Computed values

orthorhombic chromium orthoniobate in Pbcn, orthorhombic was studied in PBEsol+U, where its electronic permittivity equals 7.36, its lowest optical vibration at Γ equals 89 cm⁻¹, its highest vibration at Γ, with the longitudinal shift equals 818 cm⁻¹, its lowest polar vibration equals 104 cm⁻¹ and its static birefringence equals 3.76.
tetragonal F3NY2 in P-4m2, tetragonal was studied in a fit to the RPA's screening (on r²SCAN's bands), where its inverse range of the screening equals 1.41 Å⁻¹.
orthorhombic BeIr3MoSi2 in Pnma, orthorhombic was studied in DFT (PBEsol), where its formation energy equals -0.55 eV per atom.
the (111) cubic Mo2ReW surface in Fm-3m, cubic was studied in DFT (r2SCAN), where its surface energy equals 3.30 J/m².